At the r2SCAN level, a Ca substitutional on Sc (Ca_Sc) in wolframite-type scandium niobate (1 out of 4) shows a substitution energy of 4.25 eV.
According to PET-OMat-S (machine-learned potential), a Ga substitutional on Fe (Ga_Fe) (site 5 of 7) in Co2 Fe11 Ni1 Pt2 (No. 25) (1 out of 22) has a substitution energy of -0.67 eV.
At the SevenNet-l3i5 (machine-learned potential) level, Zr substituting for Ti in Ti2Pd5 (P-1) (1 in 8) shows a substitution energy of -0.44 eV.
At the HSE06 level, Ta substituting for Zr in MgZrPtAg (F-43m) (1 in 8) (remark: doubtful: it includes the strain energy of another functional's geometry) shows a substitution energy of 1.35 eV.